At the r2SCAN on HSE06 geometries level, Cr_Ga in indium gallium zinc oxide (P2/m, #10) (Ga and Zn ordered in rows, charge +1, spin 1, about Cs symmetry, nucleus: Zn with 4 O at 1.96 to 2.01 Å, 3.23 Å from the atom with the most spin, mean of 2 alike) (remark: the isotropic part lacks core polarization) shows an isotropic ⁶⁷Zn hyperfine coupling a of 3.81 MHz and an axial ⁶⁷Zn hyperfine coupling b (A∥ = a + 2b) of 0.21 MHz.
According to DD-PBE0 on HSE06 geometries, Cu on Zn's site next to F on O's site in wurtzite ZnO (P63mc) (charge +1, spin 1/2, about Cs symmetry, nucleus: Zn with 4 O at 1.96 to 1.97 Å, 3.32 Å from the atom with the most spin, mean of 2 alike) (remark: the isotropic part lacks core polarization) has an isotropic ⁶⁷Zn hyperfine coupling a of -1.30 MHz and an axial ⁶⁷Zn hyperfine coupling b (A∥ = a + 2b) of 0.25 MHz.